Compound, Symmetry, Case, Theory, Result
MoReS₂Se₂, "Cm, no. 8", +2% isotropic strain within the (100) plane, optB88-vdW, density of states within about 0.2 eV of the Fermi energy 0.482 states/eV per atom
CoPt₂Ni, "P3m1, no. 156", -, r²SCAN, density of states within about 0.2 eV of the Fermi energy 0.978 states/eV per atom; mean Fermi velocity ⟨vF⟩ 3.654 10⁵ m/s; spin polarization P close to the Fermi level -62.74 %; largest on-site spin moment 2.121 Bohr magnetons